r²SCAN+rVV10 gives Fm-3m NdN(100) on F-43m AlAs(100) an interface separation energy of 1.50 J/m^2, a shortest interatomic distance across the interface of 1.86 Å and an interface dipole Δ of -2.45 eV.